Crystal; Space group; System; Method; Remark; Result; measured
Ge3SiC4; Pm, no. 6; neutral C vacancy (site 1 of 4), relative to the pure elements, supercell of 32 atoms; optB88-vdW; doubtful: it includes the strain energy of another functional's geometry; formation enthalpy -0.85 eV; -
AlGa3NPAs2; Cm; -; r²SCAN; -; K0 96 GPa; -
AlWNbC; P-3m1, no. 164; neutral Al antisite on the C site (next to 6 W), relative to the pure elements, supercell of 32 atoms; PBEsol; -; formation enthalpy 4.66 eV; -
VTi4O8; C2/m, no. 12; neutral Ti vacancy (site 1 of 3), 26-atom supercell; r²SCAN+rVV10; doubtful; cell spin magnetic moment 3.947 μB; -
Sn3Nb2; Cmce, no. 64; -; WC; doubtful: it includes the strain energy of another functional's geometry; formation energy per atom -0.14 eV atom⁻¹; -
NbCu6O8; Fm-3m, no. 225; -; r²SCAN; -; density of states within about 0.4 eV of the Fermi energy 0.474 states/eV per atom; -
Zn15CdS10Te6; P3m1; middle pair; r²SCANh; -; "computed largest eigenvalue gap in the neighborhood of the Fermi level 1.200 eV; computed electronic gap between occupied and empty levels 1.200 eV"; -
Ga2S2Te; I41md, no. 109; Ca substitutional on Ga, x_Ca = 4.17%; B3LYP; -; "computed largest eigenvalue gap in the neighborhood of the Fermi level 1.684 eV; computed electronic gap between occupied and empty levels 1.515 eV; cell spin magnetic moment 1 μB; maximum atom-resolved spin moment 0.377 μB"; -
Ge3Si2; Imm2, no. 44; Sn substitutional on Si (site 2 of 4), substitution level 1/20; r²SCAN; -; substitutional energy 0.32 eV; -
Ti4AuGaC2; P-6m2; (11-20) surface, 7.6 Å film; HSE06; -; work function φ 3.40 eV; -
GaIn2BSb4; Pm, no. 6; -; r²SCAN; -; "D_calc 5.702 g/cm^3; nearest-neighbor distance averaged over all atoms 2.533 Å; average bond length from B to its 4 closest atoms 2.423 Å; average bond length from Ga to its 4 closest atoms 2.721 Å"; -
NbCs2FrO4; I-42m, no. 121; -; TASK; doubtful; harmonic mean of the directional hole effective masses 5.000 mₑ; -
Pd4LaSr3As4; C2/m, no. 12; -; vdW-DF; doubtful: it includes the strain energy of another functional's geometry; formation energy per atom -1.05 eV atom⁻¹; -
Y3Al; Pm-3m; (111) surface, 8.2 Å film; PBEsol; -; surface energy per unit area 1.15 J m-2; -
Cu2Bi2SrBaS6; Amm2, no. 38; -; PBEsol; doubtful; harmonic mean of the directional hole effective masses 1.605 mₑ; -
In2Ni2Ca; I4/mmm, no. 139; -; HSE06; -; computed band gap 0.00 eV; -
Zn5S4Se; I-4m2, no. 119; (1 0 0) facet, 5.7 Å thick film; PBEsol+D3(BJ); -; EA 3.50 eV; -
Mg4ScSe5; I4/mmm; -; rev-vdW-DF2; -; computed band gap 0.00 eV; -
Zr4AsSe3S2; C2/m, no. 12; -; r²SCAN+D3(BJ)-ATM; -; density of states within about 0.4 eV of the Fermi energy 0.380 states/eV per atom; -
Cd5STe2Se2; Cm; -; r²SCAN; -; average volume per atom 24.7 Å³ per atom; -
SnCuZr; Pnma, no. 62; -; PBEsol; -; density of states within about 0.4 eV of the Fermi energy 0.450 states/eV per atom; -
CrGa3; P42/mnm; neutral Ga-on-Cr antisite, 32-atom cell, Ga-rich; SCAN+rVV10; doubtful: it includes the strain energy of another functional's geometry; formation enthalpy 1.59 eV; -
Bi2CaLi2Na2; R-3m, no. 166; -; PBEsol; -; "c13 13.88 GPa; c33 42.30 GPa; c44 16.93 GPa; Hill-averaged Poisson ratio 0.208"; -
Al2CoPt2Pd4; Cm, no. 8; -; r²SCAN; doubtful: the run may have ended in a false, metastable or unconverged electronic or spin state; "a 10.57 Å; lattice parameter b 4.019 Å; c lattice constant 8.025 Å; β angle of the conventional unit cell 131.1 °"; -
Hf2Si; -; (10-10) slab, ca. 12 Å thick, outermost hafnium exchanged for zirconium; HSE12s; -; computed band gap 0.00 eV; -
chalcopyrite AlCuSe2; I-42d, no. 122; -; N12-SX; -; "computed largest eigenvalue gap in the neighborhood of the Fermi level 2.344 eV; computed electronic gap between occupied and empty levels 2.344 eV"; band gap = 2.65 eV (chalcopyrite, 110 K)
double perovskite CoSr2TeO6; -; Fe substitutional on Co, substitution level 1/4; PBEsol; -; "cell spin magnetic moment 13.07 μB; maximum atom-resolved spin moment 3.629 μB"; -
Zn4Si3GeO12; R3; -; PBEsol; -; "harmonic mean of the directional hole effective masses 2.092 mₑ; shear modulus (VRH average) 133.8 GPa; Young's modulus E in the Hill approximation 338.1 GPa; maximum zone-centre vibrational frequency of the computational cell 799.6 cm^-1; alloy formation enthalpy from the R3c parent compounds ZnGeO3 and ZnSiO3 6.368 meV/atom; Hill-averaged Poisson ratio 0.264"; -
La2AsSb; P4/mmm; -; PET-OMat-S (machine-learned potential); -; "shear modulus (VRH average) 30.50 GPa; Young's modulus E in the Hill approximation 77.17 GPa; c11 93.83 GPa; c12 53.26 GPa; c13 17.06 GPa; c33 130.9 GPa"; -
Au2PtBa6P; R3, no. 146; neutral Au vacancy (site 2 of 2), 40-atom supercell; r²SCAN; -; "mean radial shift ⟨Δr⟩ of the defect's first neighbours (negative if inward) 0.059 Å; maximum change in position of a host atom 0.123 Å"; -
CuNiIrBa; R3m, no. 160; Co substitutional on Ir, substitution level 1/8; MACE-MPA-0 (machine-learned potential); -; substitutional energy 0.78 eV; -
modified-fluorite RuO2; -; Ag substitutional on Ru, substitution level 1/8; AM05; -; substitutional energy 3.04 eV; -